crystal, space group, functional, remark, ΔH_f [eV atom⁻¹]
Ag2LaLiP2, P-3m1, HSE06, doubtful: it includes the strain energy of another functional's geometry, -0.81